First-principles data

## amorphous In-Ga-Zn oxide (In:Ga:Zn = 1:4:1), In atom (neighbours O at 2.11, 2.13, 2.16, 2.23, 2.24 and 2.27 Å; nearest metal Ga at 3.03 Å; 5.25 Å from the defect) at an O vacancy (charge +1; the missing O was bonded to 2 Ga and 1 Zn; nearest metals Ga at 1.7 Å, Ga at 2.5 Å, Zn at 2.6 Å, Ga at 2.9 Å and Ga at 3.5 Å)
r2SCAN meta-GGA results
remark: not checked against measurements; a learned potential made the glass; it may ionize in a larger cell; this method's Ga and In couplings were 30 to 70% too small in two measured radicals; the isotropic part lacks core polarization; this form is never the stable one in HSE06
isotropic ¹¹⁵In hyperfine coupling: 109 MHz
principal ¹¹⁵In hyperfine value (smallest in size): 107 MHz
principal ¹¹⁵In hyperfine value (middle in size): 107 MHz
principal ¹¹⁵In hyperfine value (largest in size): 112 MHz

## amorphous mixed oxide of indium, gallium and zinc in the atomic proportions 2:1:1, In atom (neighbours O at 2.08, 2.18, 2.21, 2.28 and 2.31 Å; H at 2.02 Å; nearest metal Zn at 2.96 Å; 2.02 Å from the defect) at an O vacancy with one H 2.0 Å away (charge 0; as H on metal; the missing O was bonded to 2 In and 2 Zn; the metals nearest to the vacant site are In at 2.1 Å, In at 2.2 Å, Zn at 2.2 Å, Zn at 2.4 Å and Zn at 3.4 Å)
r2SCAN meta-GGA results
remark: not checked against measurements; a learned potential made the glass; it may ionize in a larger cell; this method's Ga and In couplings were 30 to 70% too small in two measured radicals; the isotropic part lacks core polarization; this form is never the stable one in HSE06
isotropic ¹¹⁵In hyperfine coupling: 244 MHz
principal ¹¹⁵In hyperfine value (smallest in size): 234 MHz
principal ¹¹⁵In hyperfine value (middle in size): 234 MHz
principal ¹¹⁵In hyperfine value (largest in size): 262 MHz